Calculated properties

According to isotropic Eliashberg theory in r²SCAN, Au$_6$Ra$_2$Th (P6/mmm) has a superconducting temperature by isotropic Eliashberg theory in r2SCAN of 0.9 K.

According to Boltzmann equation in PET-MAD, on a structure that the potential relaxed and DFT didn't, N$_4$SiWZn (I$\bar{4}$) (temperature: 300) has a share of the lattice thermal conductivity that is tunnelling between modes at 300 K by the Boltzmann equation in a learned potential of 0.35 %, a share of the heat-carrying phonons' scattering that is by four-phonon collisions at 300 K by the Boltzmann equation in a learned potential of 4.7 %, a free path beyond which half of the heat is carried at 300 K by the Boltzmann equation in a learned potential of 125.1 nm, a lattice thermal conductivity along a at 300 K by the Boltzmann equation in a learned potential of 22.45 W/(m K), a lattice thermal conductivity along b at 300 K by the Boltzmann equation in a learned potential of 22.45 W/(m K) and a lattice thermal conductivity along c at 300 K by the Boltzmann equation in a learned potential of 38.77 W/(m K).

At the strained cells' stresses (r²SCAN) level, PtSiTi (F$\bar{4}$3m) (temperature: 900, bands: hse06, carriers: holes, doping: 19) shows a longitudinal modulus, as AMSET was given it of 283 GPa.

According to r²SCAN, the (10$\bar{3}$) face of C$_2$LiMgO$_3$TaTi$_2$ (P2$_1$/m) has a surface energy of 1.26 J/m².

According to r²SCAN, from the optical spectrum, F$_8$N$_3$O$_5$Ti$_8$ (P4/mmm) has a plasma energy of the free electrons of 3.48 eV.

According to r²SCAN, Hf$_5$Mg$_3$N$_8$ (R$\bar{3}$m) has a shear modulus of 167 GPa and a Young's modulus of 401 GPa.

According to r²SCAN+rVV10, the (111) surface of Cs3AsTe4 (Pnma) has a surface energy of 0.23 J/m².

At the r²SCAN level, InKS$_4$Sc$_2$ (P2/m) shows a shear modulus of 34 GPa and a Young's modulus of 83 GPa.

According to HSE06, Li$_2$Mg$_2$Ni$_4$Sb$_7$Sc$_3$Zn$_3$ (I$\bar{4}$m2) has an energy of formation of -0.68 eV per atom.

At the r²SCAN level, HfIr$_2$Sb$_2$Zr (P$\bar{4}$m2) shows a density of 11.84 g/cm³, an energy above competing phases of 0 meV/atom and a cohesive energy of 6.31 eV/atom.

At the r²SCAN level, Ag$_2$B$_8$Hf$_4$Sc (P3m1) shows a theoretical band gap of 0.00 eV.

According to r²SCAN, the (111) face of pyrochlore Lu$_2$O$_7$Ti$_2$ (remark: may be polar) has a surface energy of 1.54 J/m².

According to r²SCAN+U+rVV10, MnZrF$_6$·5H$_2$O (C2) has a theoretical band gap of 4.50 eV.

According to r²SCAN+U, α-O$_5$SV (temperature: 300) (remark: without scattering by spins) has a lattice thermal conductivity in its best direction at 300 K by the Boltzmann equation in r2SCAN+U of 10.30 W/(m K), a mean lattice thermal conductivity with one isotope of each element at 300 K by the Boltzmann equation in r2SCAN+U of 8.23 W/(m K), a lattice thermal conductivity along a at 300 K by the Boltzmann equation in r2SCAN+U of 10.30 W/(m K), a lattice thermal conductivity along b at 300 K by the Boltzmann equation in r2SCAN+U of 10.30 W/(m K) and a lattice thermal conductivity along c at 300 K by the Boltzmann equation in r2SCAN+U of 3.99 W/(m K).

At the r²SCAN+rVV10 level, HgPt2Te3 (P-3m1) shows a volume of 24.7 Å³ per atom.

According to r²SCAN, AlMg$_2$N$_{12}$Ti$_9$ (R3m) has a least plasma energy over polarisations of 0.15 eV, a ratio of the second-greatest to the greatest of the three principal plasma energies of 1, a share of sunlight that a flat surface absorbs of 41 %, a transmittance of daylight through a film 10 nm thick of 77 %, a plasmonic quality −ε1/ε2 at 633 nm of 0.98 and a reflectance at 633 nm of 48 %.

At the r²SCAN level, the (01$\bar{1}$2) face of Al$_3$Ca (R$\bar{3}$m) shows a work function of 3.43 eV.

At the r²SCAN level, Ac$_4$S$_3$Sb (I4/mmm) shows a net moment of 0.00 μB per atom.

According to r²SCAN, Co2Mn10S7 (P-4m2) has a bulk modulus of 68 GPa.

At the r²SCAN+rVV10 level, As$_2$Ge$_3$Pt$_4$Te$_3$ (R3) shows a density of 10.63 g/cm³, an energy above competing phases of 39 meV/atom and a cohesive energy of 4.68 eV/atom.

At the r²SCAN level, Hf$_2$O$_3$Ti (P$\bar{6}$2m) shows an energy of formation of -2.78 eV per atom.

At the HSE06 level, NaInGeO4 (Pnma) shows a volume of 12.8 Å³ per atom.

According to HSE06's gap, shifted by Allen-Heine-Cardona theory (r²SCAN) and a learned potential's expansion (of a structure that only it relaxed), K2LiCoH6 (P-3m1) has a band gap at 300 K, with r2SCAN's phonons of 3.57 eV.

According to DD-r²SCANH with spin-orbit coupling, F$_3$PbRb (R3c) has an excess of the least direct gap over the band gap by DD-r2SCANH of 0.06 eV.